First-principles data

When the (010) surface plane of Mg2CdS2Se (Cmc2_1, #36) (film 7.1 angstroms in thickness) is calculated with PBEsol, the electron affinity is 3.8 eV.